Formula; Symmetry; Theory; Formation energy [eV/atom]
InGa2As2Sb; Cm; r2SCAN; -0.3